| compound | space group | system | theory | result |
|---|---|---|---|---|
| ZnNaCsS2 | #119 | - | LDA+U | elastic stiffness c13 19.60 GPa; elastic stiffness c33 44.46 GPa; elastic stiffness c44 15.48 GPa; Voigt-Reuss-Hill Poisson ratio ν_VRH 0.267; aggregate compressional wave velocity VP 3.767 km s⁻¹; polycrystalline transverse sound velocity 2.124 km s⁻¹ |
| AlTi2HfB | #123 | - | PBEsol | electronic DOS in a window of about ±0.2 eV centered on the Fermi energy 0.579 states/eV per atom |
| AlAgMg2Ba | #107 | - | r2SCAN | mass density 3.932 g cm⁻³; mean distance to the closest neighbouring atom 2.934 Å; unit cell dimension a 4.876 Å; lattice parameter c 11.40 Å; ⟨d⟩ from the Al site to its 5 NNs 2.825 Å |
| Y6InBiCO | F-43m | - | HSE12 | aggregate compressional wave velocity VP 4.886 km s⁻¹; polycrystalline transverse sound velocity 2.861 km s⁻¹; Debye characteristic temperature from elastic data 334.2 K |
| Ge5Si3 | #160 | uniaxially strained by +2.4% along [11-20] | GFN1-xTB (tight binding) | energy relative to the unstrained structure 4.050 meV/atom; stress along the uniaxial loading direction (positive for tension) 2.256 GPa |
| In2PSb | Cm | - | PBEsol | volume per atom 30 Å3/atom |
| V2TaN3 | #123 | - | MACE-MPA-0 (machine-learned potential) | elastic stiffness c44 91.97 GPa; Voigt-Reuss-Hill Poisson ratio ν_VRH 0.305; aggregate compressional wave velocity VP 7.080 km s⁻¹; polycrystalline transverse sound velocity 3.749 km s⁻¹; Debye characteristic temperature from elastic data 559.0 K |
| Ga2AlInSb3As | #6 | - | PBEsol | lowest zone-centre optic mode frequency (negative when imaginary) 28.15 1/cm |